Computed values

With r²SCAN, we obtain for the (010) facet of tin selenide (space group No. 36) a surface energy γ of 0.12 J/m².
With r2SCAN+rVV10, we obtain for the (01-15) facet of rhombohedral germanium selenide (space group No. 160) a surface energy γ of 0.34 J/m².
With r²SCAN, we obtain for the (10-1) facet of Zn3Si2O7 (space group No. 4) a surface energy γ of 0.90 J/m².
With r²SCAN, we obtain for the (10-10) facet of Re2OsC (rhenium osmium carbide) (space group No. 187) a surface energy γ of 3.73 J/m².
Calculations on the (0001) surface of MgZr3N2Cl6 (space group P3m1) with r2SCAN+rVV10 yield a surface energy γ of 0.12 J/m².
With r²SCAN, we obtain for the (210) facet of TiIrSbO6 (space group No. 102) (remark: may be polar) a surface energy γ of 1.51 J/m².
With r2SCAN+rVV10, we obtain for the (10-2) facet of GeSiB5 (space group No. 12) a surface energy γ of 2.42 J/m².
Calculations on the (120) facet of InGeTe2 (space group No. 14) with r2SCAN+rVV10 (remark: perhaps lowered by a distortion) yield a surface energy γ of 0.27 J/m².